* polar ZrO2 (Pca2_1, No. 29) with 12.5% overall cation-site Al occupancy built up by successively filling adjacent cation layers parallel to the bc plane and 3.12% of the O positions left empty to compensate, stress-free, Zr28Al4O62 cell, uniform polarization reversal with oxygen crossing the cation planes, through Pbcm: r2SCAN+rVV10 (remark: the polar phase is strongly distorted) mean travel of the anions relative to the cations 0.876 Å, effective charge of an anion over its travel -2.01 e